Simulation summary

DFT-PBEsol predicts that the point defect Zn_Co (6-fold site) in Co2Al5 [P63/mmc] (1/8 substitution) has a substitution energy of 2.61 eV.

MACE-MPA-0 (machine-learned potential) gives the point defect Cu_Mg in MgZrIn6 [P4/mmm] (1/4 substitution) a substitution energy of 0.75 eV.

DFT-PBEsol predicts that the point defect F_N (site 1 of 3) in Zr6N5 [C2/m] (1/15 substitution) has a substitution energy of 0.84 eV.

SevenNet-0 (machine-learned potential) predicts that the point defect Al_B in β-WB [Cmcm] (1/14 substitution) has a substitution energy of 1.33 eV.

DFT-PBEsol predicts that the point defect Si_C in Nb3Mo3CN5 [P3m1] (1/4 substitution) has a substitution energy of 3.81 eV.

PET-OMat-S (machine-learned potential) gives the point defect Al_Sn in Ba3Rh4Sn4 [I-42m] (1/12 substitution) a substitution energy of 0.17 eV.

DFT-r2SCAN gives the point defect Y_Ba (14-fold site) in Ba4SrInAl5 [P-6m2] (1/12 substitution) (remark: doubtful) a substitution energy of -0.20 eV.

DFT-HSE06 gives the point defect Cu_Zn in BeZnSi2P4 [I-4] (1/4 substitution) (remark: doubtful: it includes the strain energy of another functional's geometry) a substitution energy of 1.37 eV.

DFT-r2SCAN predicts that the point defect Sn_Nb (site 1 of 4) in Nb6WIr [Amm2] (1/24 substitution) has a substitution energy of 0.56 eV.

DFT-HSE06 predicts that the point defect Y_Nb in ferroelectric LiNbO3 (1/8 substitution) (remark: doubtful: it includes the strain energy of another functional's geometry) has a substitution energy of 3.91 eV.

DFT-PBEsol predicts that Se substituting for P (6-fold site) in KZn4P3 [R-3m] (1 in 12) has a substitution energy of -0.12 eV.

PET-OMat-S (machine-learned potential) gives the point defect Pb_In (next to 1 As and 3 P) in In2Ga4PAs5 [P3m1] (1/8 substitution) a substitution energy of 1.23 eV.

r2SCAN+rVV10 predicts that the point defect Au_Cu in CoCuIn2 [P4/mmm] (1/8 substitution) has a substitution energy of -0.19 eV.

DFT-r2SCAN gives P substituting for O (site 2 of 3) in NaLi2AsO4 [Pmn21] (1 in 16) a substitution energy of 5.56 eV.

rev-vdW-DF2 gives Cl substituting for O (site 3 of 3) in KBa3Nb4O12 [P4/mmm] (1 in 24) (remark: doubtful: it includes the strain energy of another functional's geometry) a substitution energy of 4.22 eV.

SevenNet-l3i5 (machine-learned potential) gives the point defect Sb_Se (next to 3 Cu and 1 Ta) in Cu6TaNbSe8 [I-4m2] (1/16 substitution) a substitution energy of 1.63 eV.

MS1 predicts that the point defect Zr_Nb in beta-Nb2C [P-31m] (1/18 substitution) (remark: doubtful: it includes the strain energy of another functional's geometry) has a substitution energy of 0.14 eV.

r2SCAN+rVV10 predicts that the point defect Si_Sn in alpha-SnO [P4/nmm] (1/16 substitution) has a substitution energy of 0.26 eV.

DFT-PBEsol predicts that the point defect Pb_Bi in Bi2OS2 [Ibam] (1/12 substitution) has a substitution energy of 0.77 eV.

DFT-r2SCAN predicts that the point defect S_N (site 1 of 3) in HfZrCN [P3m1] (1/9 substitution) has a substitution energy of 1.94 eV.

DFT (LDA) predicts that the point defect Sb_As in YPdAs [P4/nmm] (1/8 substitution) (remark: doubtful: it includes the strain energy of another functional's geometry) has a substitution energy of 0.57 eV.

DFT-HSE06 gives the point defect Ga_Cd (site 4 of 4) in MgCd2S3 [P3m1] (1/12 substitution) (remark: doubtful: it includes the strain energy of another functional's geometry) a substitution energy of 1.21 eV.

DFT-r2SCAN gives Ni substituting for Ru (next to 1 Hf and 7 Sc) in Sc2HfRu3 [P-3m1] (1 in 18) a substitution energy of -0.10 eV.

DFT-r2SCAN gives the point defect S_Br in a sheet of RhTeBr (1/12 substitution) a substitution energy of 1.08 eV.

DFT-PBEsol predicts that the point defect Cd_V in BaV2P4O14 [P-1] (1/4 substitution) has a substitution energy of 2.20 eV.

DFT-r2SCAN predicts that V substituting for Ti (next to 3 C) in Ti4Ga2CN [P-3m1] (1 in 16) has a substitution energy of 0.51 eV.

DFT-HSE06 gives the point defect Ir_Ru (14-fold site) in CaNb2Ru3 [P4/mmm] (1/12 substitution) a substitution energy of 0.24 eV.

DFT-r2SCAN predicts that Pb substituting for V in ZnV2O4 [I41/amd] (1 in 8) (remark: doubtful: it includes the strain energy of another functional's geometry) has a substitution energy of 6.90 eV.

DFT-HSE06 gives the point defect As_Te in HfTeH2 [R3m] (1/16 substitution) (remark: doubtful) a substitution energy of 0.66 eV.

DFT-r2SCAN predicts that the point defect B_Ga (site 1 of 2) in In2GaSb3 [P3m1] (1/8 substitution) has a substitution energy of 2.52 eV.

DFT-r2SCAN predicts that the point defect Ag_Cu in VAu6Cu [Pmmm] (1/4 substitution) has a substitution energy of -0.21 eV.

MACE-MPA-0 (machine-learned potential) predicts that Sn substituting for Al in GaAl2C [P63/mmc] (1 in 36) has a substitution energy of 1.75 eV.